{"formula": "Bi₂Pd₄Ba", "sg": "P4₂/mnm, No. 136", "case": "neutral Pd_Ba center, 28-atom simulation cell", "xc": "DFT (PBEsol)", "density of states within about 0.4 eV of the Fermi level [states/eV per atom]": 0.576}
{"formula": "CuRh₂Sr₃", "sg": "R3̄c, No. 167", "case": "neutral V_Rh center, 24-atom simulation cell", "xc": "r2SCAN+rVV10", "density of states within about 0.4 eV of the Fermi level [states/eV per atom]": 0.523}